Zr–O bond cleavage in Zr(OH)3-OZr(OH)3 (a cluster model of ZrO2) by Cl⁻ in aqueous solution, 3 added explicit waters, c(etchant) = 1 mol/L, via initial addition of the new group to the metal; ωB97M-V/SMD//B3LYP-D4 (remark: this method missed its lab check; includes the metal's uptake of water; the metal may hold too few waters; forms with a further bridge, which can be much lower, were left out); Gibbs energy of the first transition state relative to the separated reactants (Zr-Cl forms, 25 °C) -50.8 kJ/mol
diamond cubic Si, zinc at a substitutional site paired with a nickel interstitial, charge -1, spin 1/2, about Cs symmetry, nucleus: Si with 4 Si at 2.36 Å, 8.01 Å from the atom with the most spin, mean of 2 alike; hybrid DFT (HSE06) (remark: the isotropic part lacks core polarization); isotropic ²⁹Si hyperfine coupling a -7.99 MHz; axial ²⁹Si hyperfine coupling b (A∥ = a + 2b) -1.33 MHz
(101)-oriented α-cristobalite SiO2 with a single-silanol surface concentration of 4.9 × 10¹⁴ cm⁻², C atom (in C2H6Al; bonded to 2 H, C and Al) of the adsorbed product of the step O-AlEt2* → O-AlHEt* + CH2=CH2 (earlier: AlEt3 monomer binds at O-H and loses Et as C2H6), adsorbed at an areal density of 0.61/nm²; PBEsol ΔSCF on r2SCAN+rVV10 geometries (remark: not checked against measurements; the product may have lower forms); core-level C 1s binding-energy shift (relative to C bonded to 2 H, C and Al in gaseous AlEt3) -0.49 eV
gaseous AlMe2(NMe2), name: (dimethylamido)dimethylaluminium; G0W0@ωB97X-D3(BJ)//ωB97X-D3(BJ) (remark: not checked against measurements); binding energy of occupied level 8 (counted from the highest, with levels of like energy grouped) 15.0 eV; binding energy of occupied level 9 (counted from the highest, with levels of like energy grouped) 15.3 eV; binding energy of occupied level 10 (counted from the highest, with levels of like energy grouped) 16.0 eV; binding energy of occupied level 11 (counted from the highest, with levels of like energy grouped) 20.0 eV; binding energy of occupied level 12 (counted from the highest, with levels of like energy grouped) 21.8 eV; binding energy of occupied level 13 (counted from the highest, with levels of like energy grouped) 22.7 eV
the aqueous cleavage of the Ti-O bond of Ti(OH)F2-OTi(OH)3 (a cluster model of TiO2) by HCl, 3 further explicit waters, etchant at 1 mol/L, its parts already together, a path on which the metal first binds the new group; ωB97M-V/C-PCM//B3LYP-D4 (remark: this method missed its lab check; the vibrations don't confirm a saddle; includes the metal's uptake of water; the metal may hold too few waters; forms with a further bridge, which can be much lower, were left out); Gibbs energy of the first transition state relative to the separated reactants (Ti-Cl forms, 25 °C) -10.2 kJ/mol
4H-SiC, chlorine-for-carbon substitution paired with a phosphorus-for-silicon substitution, 4H polytype, charge -1, spin 1/2, on the hexagonal site of C and the quasi-cubic site of Si, about C1 symmetry, nucleus: Si with 3 C at 1.83 to 1.84 Å and 1 Cl at 2.41 Å, with the most spin; DD-PBE0 on HSE06 geometries (remark: the isotropic part lacks core polarization); isotropic ²⁹Si hyperfine coupling a -81.2 MHz; axial ²⁹Si hyperfine coupling b (A∥ = a + 2b) -39.1 MHz
AlH(CH3O) adsorbed on Al-terminated D023-ZrAl3(110); RPBE//rev-vdW-DF2 (remark: the same calculation in rev-vdW-DF2 missed its lab check); formation energy (against Al(s), CH4(g), H2O(g) and H2(g)) -0.14 eV
wurtzite GaN [No. 186], aluminum-for-gallium substitution paired with an indium-for-gallium substitution, charge 0, atom: N with 1 Al at 1.87 Å, 2 Ga at 1.93 to 1.94 Å and 1 In at 2.11 Å, 1.9 Å from the defect; HSE06 ΔSCF on r2SCAN geometries (remark: such values missed their lab check); core-level N 1s binding-energy shift (relative to the perfect crystal) -0.25 eV
solution-phase equilibrium C2H4NO2⁻ + [Ge(H2O)4]²⁺ ⇌ [Ge(C2H5NO2)(OH)(H2O)]⁺ + 2 H2O (solvent: water), ligand, in any protonation state: glycinate; PBE0-D3(BJ)/SMD//B3LYP-D4 with no outer waters (remark: the same calculation in ωB97M-V/SMD missed its lab check; the method's mean absolute error on like measurements is 10.0 log units); log10 of the binding constant at 25 °C 27.3
pristine InAs (110) facet, C atom (in CH3; bonded to 3 H, and to In of the surface) of the adsorbed product of the step AlMe3 → AlMe2* + Me*, adsorbed at an areal density of 0.64/nm²; PBEsol ΔSCF on r2SCAN+rVV10 geometries (remark: its lab check passed, but had no case like this; the product may have lower forms); core-level C 1s binding energy (from the vacuum level of the adsorbate-free surface, calibrated to one measured line) 287.81 eV
low-k OSG Si-C scission by F⁻(aq) with NH4⁺(aq) (cluster model Si(OSiH3)(OH)2-CH3), 3 more waters included explicitly, 1 mol dm⁻³ etchant with its components already associated, proceeds associatively; r2SCAN-D4/SMD//B3LYP-D4 (remark: this method missed its lab check); Gibbs energy barrier at 25 °C (largest rise from the reactants or any minimum reached first) 151.0 kJ/mol; log10 of the Eyring rate per bond in s⁻¹ (25 °C, 1 mol/L of preassociated etchant) -13.7
Ta2Si [No. 140], substrate-free layer, 0.41 nm thick, parallel to the (100) plane, 4 atomic layers, Si-terminated on both sides, T = 300 K, transport along [001]; DFT (r2SCAN) (remark: not checked against measurements); ballistic conductance per width (Fermi level shifted by -0.2 eV) 4.78 G₀/nm; ballistic conductance per width (Fermi level shifted by -0.1 eV) 4.62 G₀/nm; ballistic conductance per width (Fermi level shifted by +0.1 eV) 3.76 G₀/nm; ballistic conductance per width (Fermi level shifted by +0.2 eV) 3.84 G₀/nm